{"formula": "BaMnAgAs2", "sg": "I-4m2", "xc": "r2SCAN", "volume [Å³/atom]": 23.8}
{"formula": "CaAg6Al6", "sg": "Immm", "xc": "r2SCAN", "states at the Fermi level per eV per atom of its element (Ca 3d)": 0.32, "states at the Fermi level per eV per atom of its element (Ag 4d)": 0.043, "states at the Fermi level per eV per atom of its element (Al 3p)": 0.23}
{"formula": "HfTi2Ir3", "sg": "P4/mmm", "xc": "r2SCAN", "formation energy [eV/atom]": -0.95}
{"formula": "Cs3Rb2AgCl6", "sg": "C2/m", "xc": "r²SCAN+rVV10", "volume [Å³/atom]": 34.6}
{"formula": "Mn6Co5Pt", "sg": "Immm", "xc": "r2SCAN", "plasma frequency [eV]": 4.10, "rms Fermi velocity [×10⁵ m/s]": 3.18, "resistivity times mean free path [×10⁻¹⁶ Ω m²]": 10.4, "lowest plasma frequency [eV]": 4.01, "highest plasma frequency [eV]": 4.19, "resistivity times mean free path along best axis [×10⁻¹⁶ Ω m²]": 10.1}
{"formula": "Cs2SnBr5Cl", "sg": "I4mm", "xc": "r²SCAN+rVV10", "calculated band gap [eV]": 1.75}
{"formula": "EuMg5As4", "sg": "P-3m1", "xc": "r2SCAN", "nearest neighbours (Mg–As) [Å]": 2.63, "nearest neighbours (Eu–As) [Å]": 3.13}
{"formula": "Tl3Cr2ZrSe6", "sg": "C2/m", "xc": "r²SCAN+rVV10", "states at Fermi level with spin-orbit coupling [per eV per atom]": 0.21}